When a neutral vacant Ni site (VNi) in Ni$_4$ZrP$_2$ [P4$_2$/mnm] (28-atom cell, μ$_i$ = μ$_i$(pure element)) is calculated with HSE06 (remark: doubtful: it includes the strain energy of another functional's geometry), the defect formation energy is 1.20 eV.
We ran LDA on a neutral C-on-Al antisite in LaMn2Al2C [P4/mmm] (24-atom cell) and found that its DOS within ~0.4 eV of E$_F$ is 0.641 states/eV per atom, its spin polarisation in the vicinity of the Fermi level is -17.39 %, its M$_{tot}$ per cell is 7.193 μ_B and its maximum atom-resolved spin moment is 1.304 μ_B.